When CuCrS2 (space group R3m) (+1% biaxial strain in the (0001) plane) is calculated with GGA-PBEsol (remark: without LO-TO splitting), the highest zone-center phonon frequency is 401 cm⁻¹.